Within DFT-r2SCAN, tetragonal W5Al3 [P-4m2] is found to have an atomic volume of 15.4 Å³/atom.
Within DFT-r2SCAN, monoclinic Hg5CdS6(110) [C2] is found to have a surface energy γ of 0.22 J/m².
orthorhombic KGaSb4 [Pnma] (temperature: 600, bands: hse06, carriers: holes, doping: 19) was studied in perturbation theory (r2SCAN), where its optical dielectric constant (AMSET input) equals 11.9.
Within TASK, cubic CaLu2O4 [Fd-3m] is found to have a theoretical Eg^dir − Eg (TASK) of 0.03 eV.
tetragonal Be3Zr2O7 [P-421m] was studied in DFT-r2SCAN, where its K0 equals 200 GPa.
Within DFT-PBEsol, the (11-22) surface of Li2Ag [P6/mmm] (remark: perhaps lowered by a distortion) is found to have a surface energy γ of 0.74 J/m².
Within r2SCAN+rVV10, the (210) surface of orthorhombic SiS2 [Ibam] is found to have a surface energy γ of 0.12 J/m².
monoclinic LuOSe [C2/m] was studied in DFT-r2SCAN, where its K0 equals 101 GPa.
Within r2SCAN+rVV10, monoclinic lithium metavanadate [C2/c] is found to have a heat of formation of -2.55 eV atom⁻¹.
trigonal Li8Sb(10-11) [P-3m1] was studied in DFT-r2SCAN, where its surface energy γ equals 0.55 J/m².
hexagonal TaFeB [P-62m] was studied in DFT-r2SCAN, where its K0 equals 263 GPa.
Within DFT-HSE06, monoclinic TiSi2O6 [C2/c] is found to have a theoretical smallest direct gap of 5.35 eV, a crystallographic density Dx of 3.17 g cm⁻³ and a decomposition energy (negative if stable) of 39 meV/atom.